Simulation summary

We ran r²SCAN on HSE06 geometries on Be on C's site next to a vacancy of C in C [Fd-3m] (charge -2, spin 1, about C3v symmetry, nucleus: C with 4 C at 1.54 Å, 2.46 Å from the atom with the most spin, mean of 6 alike) (remark: in a test radical the isotropic part was over 25% off the all-electron value) and found that its A_iso(¹³C) is 13.5 MHz and its ¹³C anisotropic hyperfine parameter b (A∥ = a + 2b) is 1.90 MHz.